Simulation summary

Q: What does PBEsol give for Mo substituting for Nb in RbNbAsO5Cl in P4/nmm, No. 129 (1 in 4)?
A: The total magnetic moment per cell is 1 μ_B and the maximum spin magnetic moment on a single atom is 0.458 μ_B.

Q: What does r²SCAN+D3(BJ) give for the neutral Se self-interstitial in Mo3ReS6Se2 in Pmm2, No. 25 (24-atom cell) (remark: doubtful: a label or description may not fit the structure that was computed)?
A: The largest atomic shift in the host crystal is 1.145 Å.

Task: estimate the r²SCAN result for the (10-10) face of CuIn in P6/mmm, No. 191 (10.7 Å film).
Answer: surface energy per unit area 0.99 J m-2

Q: What does r²SCAN give for Ti5V3C4 in Cm?
A: The lattice parameter a is 10.04 Å, the lattice constant b is 3.039 Å and the c-axis lattice parameter is 10.24 Å.